monoclinic ZrCo3Ge2Si2 in Pm by r2SCAN+rVV10 → electronic density of states near the Fermi level (within about 0.2 eV) 0.609 states/eV per atom
tetragonal CeTeF in P4/nmm by PBEsol → ρ_calc 7.303 g/cm3, average nearest-neighbor distance 2.768 Å, cell parameter a 4.149 Å, cell length c 7.575 Å, mean bond length between the Te site and its 13 nearest neighbours 3.403 Å